Calculated properties

[LAK on r²SCAN geometries] amorphous In-Ga-O with In:Ga = 1:5, O atom (bonded to 1 In and 2 Ga; 3.67 Å from the defect) at interstitial H (charge +1; as a hydroxyl; nearest metals Ga at 2.3 Å, Ga at 2.6 Å, Ga at 2.8 Å, Ga at 2.8 Å and Ga at 2.8 Å) (remark: such values missed their lab check; a learned potential made the glass; the sign means little, as η is near 1): ¹⁷O quadrupole coupling C_Q (eQV_zz/h) = -4.48 MHz